Crystal & Symmetry & System & Functional & Remark & Result \\
\hline
HfCp(NMe2)3 adsorbed on bare rutile SnO2(110) & - & coverage 0.78 per nm², intact & r2SCAN+rVV10 & partly dissociated, with a bond stretched by over 18%; electrons probably enter the slab's conduction band, so it's sensitive to the cell and method; a lower structure may have been missed; at best metastable, as a reacted form is lower in r2SCAN+rVV10 & net Bader charge of the adsorbate 1.41 e; vacuum level shift ΔE_vac due to adsorption -2.83 eV \\
4H-silicon carbide & - & defect pair of a F substitutional on C and a vacancy on the Si sublattice, 4H polytype, charge +1, spin 1, on the hexagonal site of Si and the quasi-cubic site of C, about Cs symmetry, nucleus: Si with 4 C at 1.82 to 1.90 Å, 1.82 Å from the atom with the most spin & PBEsol on HSE06 geometries & - & site spin magnetisation (Voronoi-cell integration) 0.019 electrons \\
amorphous Si₃N₄, surface groups: 4.3 NH₂/nm² + 4.3 NH/nm² & - & reaction C6H5S* + H* → PhSH at a full inhibitor layer of benzenethiol (bound by PhSH + NH2* → C6H5S* + NH3; 3.4 per nm²), 1.16 nm² cell & transition-state theory on rev-vdW-DF2//r2SCAN+rVV10 & r2SCAN+rVV10 missed its lab check on layers' densities and losses; from a constrained structure, not a true saddle; its edge-sharing tetrahedra may be unusually reactive; one patch of a glass that a learned potential made; the loss may only thin the layer; the slab has a lower form; with estimated vibrations & lg(r_net / s⁻¹) per site, competing pathways excluded, T = 150 °C -21.7; lg(r_net / s⁻¹) per site, competing pathways excluded, T = 250 °C -14.0; lg(r_net / s⁻¹) per site, competing pathways excluded, T = 350 °C -9.0; lg(r_net / s⁻¹) per site, competing pathways excluded, T = 450 °C -5.6 \\
amorphous indium gallium zinc oxide with an atomic ratio of In:Ga:Zn = 1:1:2 & - & O atom (bonded to 1 In, 1 Ga and 1 Zn; 2.49 Å from the defect) at an O vacancy holding one H (charge +1; as H on metal; the missing O was bonded to 1 In, 1 Ga and 1 Zn; nearest metals Ga at 1.6 Å, In at 2.1 Å, Zn at 2.4 Å, Zn at 3.2 Å and Zn at 3.3 Å) & r2SCAN meta-GGA & such values missed their lab check; a learned potential made the glass & NQCC C_Q for ¹⁷O 5.58 MHz; EFG asymmetry parameter η 0.45 \\
ε-TaN(101̄1) surface reaction TaI₂(ad) + H(ad) → TaI(ad) + HI(ad) (N termination) & - & - & harmonic transition-state theory on r2SCAN+rVV10//rev-vdW-DF2 & the same calculation in rev-vdW-DF2 missed its lab check on barriers; no saddle, and the path may rise further & lg(k_f/s⁻¹) at 200 °C, site-normalised, unit coverages -19.3; lg(k_f/s⁻¹) at 300 °C, site-normalised, unit coverages -13.6; lg(k_f/s⁻¹) at 400 °C, site-normalised, unit coverages -9.5; log10 of the reverse reaction rate per site in s⁻¹ at unit coverages and 300 °C 7.3 \\
La₄C₂Cl₅ & Immm & r2SCAN structure, axes a < b < c & r2SCAN + Boltzmann transport with a constant mean free path & this method missed its lab check; without dispersion, so weakly bound layers or chains may lie too far apart; may not be converged; so anisotropic that a polycrystal's value can lie far from the mean; numerically unsure, as it hardly conducts in one direction & Hall carrier concentration n_H at 295 K (from the magnitude of the mean R_H) 1.09 ×10²² cm⁻³ \\
ZnInGaO4 & R3m & vanadium (V, which isn't a vacancy) on Ga's site & HSE06 hybrid DFT & this method missed its lab check on levels & FWHM at 300 K of the luminescence from electron capture by a centre of charge +2 0.72 eV \\
the gas-phase reaction BBr3 + NH3 → BBr2(NH2) + HBr & - & - & r2SCAN-D4//PBE0-D3(BJ) & not checked against measurements; the barrier from the reactants' complex may be much higher & H_TS − ΣH(separated reactants) at 298 K, one step -11.9 kJ/mol \\